Relaxed structures from a DFT study of CCHC(CC)CHCHCC adsorbed on Ru(0001) precovered with 7.9 O per nm²

They can include metastable forms and reference structures, such as a clean host or a free molecule. Learned potentials proposed many of the starting structures, and made any amorphous part.

A slab (C9H3O8Ru64), relaxed in rev-vdW-DF2 with the first 32 atoms held:
84
Lattice="10.8425 0 0 -5.4212 9.3898 0 0 0 25" pbc="T T F"
Ru 0 1.565 6
Ru 2.711 1.565 6
Ru 5.421 1.565 6
Ru 8.132 1.565 6
Ru -1.355 3.912 6
Ru 1.355 3.912 6
Ru 4.066 3.912 6
Ru 6.777 3.912 6
Ru -2.711 6.26 6
Ru 0 6.26 6
Ru 2.711 6.26 6
Ru 5.421 6.26 6
Ru -4.066 8.607 6
Ru -1.355 8.607 6
Ru 1.355 8.607 6
Ru 4.066 8.607 6
Ru 1.355 0.783 8.138
Ru 4.066 0.783 8.138
Ru 6.777 0.783 8.138
Ru 9.487 0.783 8.138
Ru 0 3.13 8.138
Ru 2.711 3.13 8.138
Ru 5.421 3.13 8.138
Ru 8.132 3.13 8.138
Ru -1.355 5.477 8.138
Ru 1.355 5.477 8.138
Ru 4.066 5.477 8.138
Ru 6.777 5.477 8.138
Ru -2.711 7.825 8.138
Ru 0 7.825 8.138
Ru 2.711 7.825 8.138
Ru 5.421 7.825 8.138
Ru 2.727 1.545 10.235
Ru 6.779 3.909 10.25
Ru -0.001 6.281 10.235
Ru 5.415 6.268 10.248
Ru -1.323 8.611 10.248
Ru 4.057 8.618 10.243
Ru -0.034 1.559 10.252
Ru 5.405 1.551 10.28
Ru 8.135 1.553 10.259
Ru -1.371 3.906 10.332
Ru 1.345 3.911 10.258
Ru 4.049 3.922 10.268
Ru -2.702 6.254 10.268
Ru 2.711 6.261 10.299
Ru -4.075 8.607 10.264
Ru 1.335 8.6 10.258
Ru 1.336 0.788 12.381
Ru 2.713 3.175 12.409
Ru 5.364 3.219 12.405
Ru 1.36 5.479 12.389
Ru 6.789 5.586 12.427
Ru -2.786 7.818 12.409
Ru 2.726 7.813 12.392
Ru 5.484 7.785 12.381
Ru 4.048 0.76 12.458
Ru 6.784 0.784 12.528
Ru 9.514 0.786 12.474
Ru -0.003 3.14 12.546
Ru 8.097 3.152 12.476
Ru -1.38 5.437 12.512
Ru 4.049 5.496 12.46
Ru 0 7.82 12.479
O 2.668 1.558 13.625
O 4.128 8.501 13.637
O 0.029 1.523 13.695
C 5.416 1.641 13.658
O 8.182 1.597 13.705
O 0.011 6.24 13.658
O -1.452 8.55 13.669
O 1.416 8.523 13.706
C 1.31 3.965 13.8
O -4.086 7.12 13.785
C -2.629 4.75 13.874
C 7.013 4.18 14.051
C 2.53 4.455 14.088
C 5.672 3.949 14.537
C 5.06 2.654 14.577
C 3.468 5.305 14.741
C 4.864 5.157 14.791
H 4.086 2.578 15.071
H 5.414 6.02 15.172
H 3.058 6.214 15.198
